With B3LYP-D4/C-PCM with no outer waters, we obtain for [Cd(C3H4N2)(H2O)5]²⁺(aq) (octahedral, singlet, ligand bound by 1 ring N, protonated at ring N; ligand, in any protonation state: pyrazole) a O-H bond length of the most positive H of 0.971 Å, a zero-point energy of 505.3 kJ/mol and a coordination number of Cd of 6. Calculations on the reaction Cl* + H* → HCl(g) (recombinative desorption) at neighbouring atoms of two dimers in one row (Si-Cl and Si-H) on otherwise clean Si(001)-2×1, with one Ga atom in the nearest like top site that isn't bonded to the site (2.36 nm² cell) with r2SCAN+rVV10 (remark: the saddle may be that of another motion) yield a Cl-H distance at the transition state (a bond that the reaction forms) of 1.29 Å, a Si-H distance at the transition state (a bond that the reaction breaks) of 3.58 Å, a Si-Cl distance at the transition state (a bond that the reaction breaks) of 2.84 Å and a lower bound on the transition state's imaginary frequency of 225 cm-1. Calculations on a single gas-phase pair of neutral Mg and Mn atoms (spin treatment: unrestricted, state: lowest found) with scalar-relativistic r2SCAN (remark: spin-contaminated, so the true ground state's may differ) yield a net number of unpaired spins (2.2 Å apart) of 5 and a net number of unpaired spins (2.4 Å apart) of 5. Calculations on the neutral complex [Sn(SO4)(OH)2(H2O)3] in water (octahedral, singlet, ligand bound by 1 sulfuryl O; ligand, in any protonation state: sulfate) with B3LYP-D4/C-PCM with no outer waters yield a O-H bond length of the most positive H of 0.975 Å, a zero-point energy of 312.8 kJ/mol and a coordination number of Sn of 6.